We ran HSE on a complex of F in an interstitial position and P incorporated on the N sublattice in wurtzite gallium nitride (No. 186) (charge 0, spin 1/2, about Cs symmetry, nucleus: Ga with 4 N at 1.96 to 1.98 Å, 3.18 Å from the atom with the most spin) (remark: this charge is never the stable one; rough, as it's sensitive to the k-mesh; the isotropic part lacks core polarization) and found that its ⁶⁹Ga principal hyperfine coupling constant (smallest in magnitude) is -6.87 MHz, its intermediate-magnitude principal value of the ⁶⁹Ga hyperfine tensor is -8.04 MHz and its ⁶⁹Ga principal hyperfine coupling constant (largest in magnitude) is -8.33 MHz.
We ran HSE on interstitial Ga in cubic gallium phosphide (charge +2, spin 1/2, about Td symmetry, nucleus: Ga with 4 P at 2.41 Å and 6 Ga at 2.87 Å, part of the defect and with the most spin) (remark: the isotropic part lacks core polarization) and found that its ⁶⁹Ga principal hyperfine coupling constant (smallest in magnitude) is 4460 MHz, its intermediate-magnitude principal value of the ⁶⁹Ga hyperfine tensor is 4460 MHz and its ⁶⁹Ga principal hyperfine coupling constant (largest in magnitude) is 4460 MHz.
We ran HSE on a complex of N incorporated on the O sublattice and N incorporated on the O sublattice in beta-gallium oxide (charge +1, spin 1/2, on the O site with 3 Ga at a mean 1.87 Å and the O site with 3 Ga at a mean 1.87 Å, about C2h symmetry, nucleus: Ga with 4 O at 1.83 to 1.86 Å, 4.16 Å from the atom with the most spin, mean of 4 alike) (remark: this charge is never the stable one; the isotropic part lacks core polarization) and found that its ⁶⁹Ga principal hyperfine coupling constant (smallest in magnitude) is -2.24 MHz, its intermediate-magnitude principal value of the ⁶⁹Ga hyperfine tensor is -2.75 MHz and its ⁶⁹Ga principal hyperfine coupling constant (largest in magnitude) is -2.86 MHz.
We ran HSE on Os on Ga's site in InGaZnO4 (P2/m) (Ga and Zn ordered in rows, charge +2, spin 1/2, about Cs symmetry, nucleus: Ga with 4 O at 1.87 to 1.93 Å, 3.19 Å from the atom with the most spin) (remark: the isotropic part lacks core polarization) and found that its ⁶⁹Ga principal hyperfine coupling constant (smallest in magnitude) is -9.64 MHz, its intermediate-magnitude principal value of the ⁶⁹Ga hyperfine tensor is -10.5 MHz and its ⁶⁹Ga principal hyperfine coupling constant (largest in magnitude) is -10.8 MHz.
We ran HSE on a vacant Ga site in zinc-blende gallium arsenide (charge -1, spin 1, about C3v symmetry, nucleus: Ga with 4 As at 2.46 to 2.48 Å, 2.46 Å from the atom with the most spin, mean of 6 alike) (remark: probably depends on the cell's size; the isotropic part lacks core polarization) and found that its ⁶⁹Ga principal hyperfine coupling constant (smallest in magnitude) is -1.82 MHz, its intermediate-magnitude principal value of the ⁶⁹Ga hyperfine tensor is -13.1 MHz and its ⁶⁹Ga principal hyperfine coupling constant (largest in magnitude) is -14.6 MHz.